Computed values

Sc5Ru4Rh [P4/mmm] | PET-MAD-S 1.6 (machine-learned potential) | mean atomic volume 16.3 Å³/atom
CaFeNiSi2 [I-4m2] | SCAN+rVV10 | DOS near EF (about ±0.4 eV) 0.469 states/eV per atom